PBE+D3(BJ) gives a 2D sheet of rhombohedral CdPbTe₂ (No. 160) (2 layers) (remark: doubtful) an ionization potential of 5.46 eV.